{"formula": "V_O complex with 2 N replacing 2 neighboring O, near the a-Al2O3/a-InGa3Zn2O8 interface", "case": "0.3 Å deep in a-InGa3Zn2O8, measured from interface 1", "xc": "HISS", "remark": "one site in one model; a metastable level in HSE06; includes a wider rearrangement of the stack; the same calculation in HSE06 missed its lab check", "transition level above valence band of amorphous InGa3Zn2O8 (+3/+2) [eV]": 3.34, "transition level above valence band of amorphous InGa3Zn2O8 (+2/+1) [eV]": 2.08}